With HSE06, we obtain for rhombohedral Ta2 V2 W1 [R-3m] (remark: doubtful: it includes the strain energy of another functional's geometry) an E_form of 0.0 eV per atom.

With LDA, we obtain for tetragonal As4 Cd2 Ge1 Sn1 [I-4] an E_form of -0.1 eV per atom.

Calculations on tetragonal Al3 In1 Sb4 [I-42m] with MS2 (remark: doubtful: it includes the strain energy of another functional's geometry) yield an E_form of -0.2 eV per atom.

With HSE06, we obtain for trigonal Li2 Na1 P2 Y1 [P-3m1] a calculated E_g (direct) of 2.081 eV.